{"compound": "Li3ErSb2", "space_group": "P-3m1", "method": "r2SCAN", "interband transition threshold [eV]": 1.20, "fraction of incident sunlight absorbed by an opaque specimen [%]": 60, "T_vis of a 10 nm film [%]": 30, "hyperbolic bandwidth [eV]": 0.00, "mean interband ε″ (800–2500 nm)": 1.6}
{"compound": "Ti4MnPt5", "space_group": "Pmmm", "method": "r2SCAN", "Mn magnetic moment [Bohr magnetons]": 3.97}
{"compound": "AgAu5Zn", "space_group": "P4/mmm", "method": "r2SCAN", "interband ε2 at 3 eV": 5.5, "interband ε2 at 5 eV": 4.5}
{"compound": "Rb2MoCl2F4", "space_group": "C2/m", "method": "r²SCAN+U", "electron occupation of the 2p subshell per fluorine atom": 5.6, "occupied F 2p band center relative to the valence band maximum [eV]": -3.93}
{"compound": "Sr3Pd4In2", "space_group": "C2/m", "method": "r2SCAN", "small-sphere absorption in water over the 400–700 nm range [μm²/μm³]": 33, "small-sphere absorption in water over the 700–1350 nm range [μm²/μm³]": 6.3}
{"compound": "TaPd2Cu", "space_group": "I4/mmm", "method": "r2SCAN", "theoretical energy band gap [eV]": 0.00}
{"compound": "BaCa6Mg", "space_group": "R-3m", "method": "r2SCAN", "ΔEf [eV/atom]": 0.05}
{"compound": "Ni2MnPtO8", "space_group": "P2/m", "method": "r²SCAN+U", "electron occupation of the 3d subshell per nickel atom": 8.0, "occupied Ni 3d band centre relative to EF [eV]": -3.84, "electron occupation of the 3d subshell per manganese atom": 4.8, "occupied Mn 3d band centre relative to EF [eV]": -4.46, "electron occupation of the 5d subshell per platinum atom": 7.2, "occupied Pt 5d band centre relative to EF [eV]": -5.02}